Calculated properties

SnPb₂Ge₃Se₆, sheet
functional: SevenNet-l3i5 (machine-learned potential)
mixing energy relative to isostructural SnGeSe₂ and PbGeSe₂ sheets: -1.440 meV/atom